First-principles data

TaFe2Rh (P4/mmm) by HSE06 => calculated band gap 0.0 eV
LaNi (Pnma) by r2SCAN => La 5d orbital occupancy per atom 2.4, normalized first moment of the occupied La 5d projected density of states about E_F -1.91 eV, La 4f orbital occupancy per atom 0.2, normalized first moment of the occupied La 4f projected density of states about E_F -1.52 eV, Ni 3d orbital occupancy per atom 8.9, normalized first moment of the occupied Ni 3d projected density of states about E_F -1.74 eV
sodium alanate (Cmcm) by r2SCAN => formation energy per atom -0.2 eV/atom; vs experiment: NaAlH4 (I41/a): formation enthalpy -115.5 kJ/mol (298 K)
FeRhIr2 (P4/mmm) by r2SCAN => imaginary part of the dielectric constant due to interband transitions at 3 eV 20, imaginary part of the dielectric constant due to interband transitions at 5 eV 6.1